Simulation summary

r2SCAN+rVV10 predicts that ferroelectric orthorhombic (Pca2_1) Hf0.5Zr0.5O2(111) sandwiched between short-circuited Ir(111) electrodes (6 cation planes thick, ordered alloy, fcc Ir strained to fit the film, abrupt single-domain model, polarization counted from cubic fluorite, with 1/2 F added for each outermost cation at its top interface, polarized away from the top interface) (remark: not checked against measurements) has a ratio of the out-of-plane polarization in the middle of the film to that of the bulk of 95 %.
r2SCAN+rVV10 gives a T-phase (P4mm) KNbO3 (001) layer between two grounded Rh (001) contacts (16 cation planes thick, ending in NbO2 below and KO above, fcc Rh strained to fit the film, abrupt single-domain model, polarized toward the top interface) (remark: not checked against measurements; a band edge is near the Fermi level in r2SCAN+rVV10, so carriers may spill into the film) a ratio of the out-of-plane polarization in the middle of the film to that of the bulk of 95 %.
r2SCAN+rVV10 predicts that ferroelectric orthorhombic (Pca2_1) Hf0.5Zr0.5O2(111) sandwiched between short-circuited Rh(111) electrodes (6 cation planes thick, ordered alloy, fcc Rh strained to fit the film, abrupt single-domain model, polarization counted from cubic fluorite, with 1/2 O removed for each outermost cation at its top interface, polarized away from the top interface) (remark: not checked against measurements) has a ratio of the out-of-plane polarization in the middle of the film to that of the bulk of 111 %.
r2SCAN+rVV10 gives a T-phase (P4mm) PbZr0.5Ti0.5O3 (001) layer between two grounded V (001) contacts (16 cation planes thick, ending in (Zr,Ti)O2 below and PbO above, ordered alloy, bcc V strained to fit the film, single domain, polarized toward the top interface) (remark: not checked against measurements; the electrode is strained by up to 5.3%; a band edge is near the Fermi level in r2SCAN+rVV10, so carriers may spill into the film) a ratio of the out-of-plane polarization in the middle of the film to that of the bulk of 105 %.
r2SCAN+rVV10 gives a shorted capacitor of wurtzite ZnO (0001) between Hf(0001) electrodes (8 cation planes thick, hcp Hf strained to fit the film, single domain) (remark: not checked against measurements; an interface reacted; a band edge is near the Fermi level in r2SCAN+rVV10, so carriers may spill into the film) a ratio of the out-of-plane polarization in the middle of the film to that of the bulk of 101 %.
r2SCAN+rVV10 gives a shorted capacitor of polar (Pca21) ZrO2 (111) between Ru(0001) electrodes (6 cation planes thick, hcp Ru strained to fit the film, abrupt single-domain model, polarization counted from cubic fluorite, with 1 O added for each outermost cation at its top interface, polarized toward the top interface) (remark: not checked against measurements) a ratio of the out-of-plane polarization in the middle of the film to that of the bulk of 118 %.
r2SCAN+rVV10 predicts that a shorted capacitor of polar (Pca21) Hf0.5Zr0.5O2 (111) between Pt(111) electrodes (6 cation planes thick, ordered alloy, fcc Pt strained to fit the film, abrupt single-domain model, polarization counted from cubic fluorite, with Y in place of all the outermost cations and 1/2 O removed for each outermost cation at its top interface, polarized away from the top interface) (remark: not checked against measurements) has a ratio of the out-of-plane polarization in the middle of the film to that of the bulk of 68 %.
r2SCAN+rVV10 predicts that a ferroelectric Pca2_1 Hf0.5Zr0.5O2(001) film sandwiched between N-terminated TiN(111) electrodes under short-circuit conditions (8 cation planes thick, ordered alloy, rock-salt TiN strained to fit the film, abrupt single-domain model, polarization counted from cubic fluorite, with 1/2 O added and 1/2 H added for each outermost cation at its top interface, polarized away from the top interface) (remark: not checked against measurements; an electrode reconstructed) has a ratio of the out-of-plane polarization in the middle of the film to that of the bulk of 117 %.